DFT results

According to r²SCAN, Mg2AgZn2 in C2/c has a main component V_zz of the EFG tensor at Zn of 4.70 ×10²¹ V/m², a zinc electric field gradient (EFG) asymmetry parameter of 0.15, a magnitude of C_Q(Zn) of 13.9 MHz and a highest NQR transition frequency for Zn of 4.14 MHz.
At the r2SCAN shifted to the HSE06 gap level, KBeF3 in P2_12_12_1, no. 19 shows a long-wavelength limit of the optical refractive index n_∞ of 1.34, a high-frequency dielectric constant of 1.80, a real refractive index (589 nm) of 1.35, a long-wavelength birefringence of 0.002, a birefringence at a wavelength of 589 nm of 0.002 and an Abbe coefficient of 130.
According to r²SCAN, La2MgGaN in P4/mmm has an average QTAIM charge of La of 1.38 e, an average QTAIM charge of Mg of 1.43 e, an average QTAIM charge of Ga of -2.08 e and an average QTAIM charge of N of -2.10 e.
According to r²SCAN, Hf3ZrRh4 in R-3m has an orbital-resolved DOS at E_F for Hf 5d (eV⁻¹ per Hf atom) of 0.61, an orbital-resolved DOS at E_F for Zr 4d (eV⁻¹ per Zr atom) of 1.06 and an orbital-resolved DOS at E_F for Rh 4d (eV⁻¹ per Rh atom) of 0.57.
According to r2SCAN+rVV10 shifted to the HSE06 gap, C4H14MoN2S4 in P-1, no. 2 has an energy at which direct absorption first reaches 1 per micrometre of 2.92 eV, a calculated absorption onset energy minus bandgap of 0.06 eV, an energy at which direct absorption first reaches 10 per micrometre of 2.99 eV, a coefficient of direct absorption for 589 nm light of 0.00 per μm and an ideal solar cell efficiency for a 0.5 μm thick absorber with direct absorption only of 5.3 %.
At the r2SCAN+rVV10 level, Y5BiSb4 in R-3m, no. 166 shows an optical dielectric constant (real part, 633 nm) of 8.5 and an Im(ε) at 633 nm of 12.
According to r2SCAN shifted to the HSE06 gap, Ca2Y3Si3O13 in P63/m has a calculated absorption onset energy minus bandgap of 0.01 eV, an energy at which direct absorption first reaches 10 per micrometre of 2.48 eV, a coefficient of direct absorption for 589 nm light of 7.3 per μm and an ideal solar cell efficiency for a 0.5 μm thick absorber with direct absorption only of 31.5 %.
At the r²SCAN level, P2SeO7 in Pa-3, no. 205 shows a calculated band-gap energy of 3.95 eV.
According to HSE, C14H20O3S in C2, no. 5 has a calculated band-gap energy of 5.08 eV.
At the r²SCAN level, TlSeO4 in R32, no. 155 shows a per-atom electron population of the occupied O(2p) states of 4.8 and a barycentre of the filled part of the O 2p band referenced to the valence band edge E_v of -2.45 eV.
According to r²SCAN, LaNi5Si2 in Immm has an average Bader volume of La of 19.6 Å3, an average Bader volume of Ni of 13.3 Å3 and an average Bader volume of Si of 12.4 Å3.
According to r²SCAN, CaAg3Rh4O12 in Im-3, no. 204 has a per-atom electron population of the occupied Ag(4d) states of 9.2, a barycentre of the filled part of the Ag 4d band referenced to the Fermi energy of -4.63 eV, a per-atom electron population of the occupied Rh(4d) states of 7.1, a barycentre of the filled part of the Rh 4d band referenced to the Fermi energy of -3.23 eV, a per-atom electron population of the occupied O(2p) states of 4.9 and a barycentre of the filled part of the O 2p band referenced to the Fermi energy of -4.32 eV.
At the r²SCAN level, C14 TiFe2 shows a total magnetic moment per atom of 1.14 Bohr magnetons per atom.
At the r²SCAN level, FeNi12As3 in P4/mmm shows a formation energy of -0.12 eV atom⁻¹.
According to r²SCAN, Pd6AgZn in P4/mmm, no. 123 has an orbital-resolved DOS at E_F for Pd 4d (eV⁻¹ per Pd atom) of 1.20, an orbital-resolved DOS at E_F for Ag 4d (eV⁻¹ per Ag atom) of 0.098 and an orbital-resolved DOS at E_F for Zn 3d (eV⁻¹ per Zn atom) of 0.007.
At the r²SCAN level, ZrSi in Pnma, no. 62 shows an average QTAIM charge of Zr of 1.33 e and an average QTAIM charge of Si of -1.33 e.
At the r²SCAN level, La2O2(SO4) in I-42m, no. 121 shows an average QTAIM charge of La of 2.21 e, an average QTAIM charge of S of 4.12 e and an average QTAIM charge of O of -1.42 e.
According to HSE, Cu2CdSiTe2S2 in C2, no. 5 has a calculated E_g (direct) of 1.62 eV, a calculated energy gap including spin-orbit interaction of 1.55 eV and a calculated smallest direct gap including spin–orbit coupling (SOC) of 1.55 eV.
At the r²SCAN level, Sn3As2P in I4/mmm, no. 139 shows an ε_2^inter(0.5 eV) of 8.0, an ε_2^inter(0.75 eV) of 3.0, an ε_2^inter(1 eV) of 2.1, an ε_2^inter(1.25 eV) of 3.7, an ε_2^inter(1.5 eV) of 12 and an ε_2^inter(2 eV) of 53.
According to r2SCAN+rVV10, Ca(H2SO4)2(HSO4)2 in P-1, no. 2 has an average QTAIM charge of Ca of 1.71 e, an average QTAIM charge of H of 0.67 e, an average QTAIM charge of S of 4.08 e and an average QTAIM charge of O of -1.38 e.
At the r²SCAN level, Ti6VSn in Amm2, no. 38 shows a DOS at E_F with SOC of 0.90 per eV per atom.
According to r²SCAN, Y4Mg3Ru2 in P2/m, no. 10 has a B_0 of 50 GPa.
At the r²SCAN level, Ta2Co3Au2 in R-3m, no. 166 shows a total magnetic moment per atom of 0.26 Bohr magnetons per atom.
At the r²SCAN level, Ni2CoSi in P21/m shows a formation energy of -0.29 eV atom⁻¹.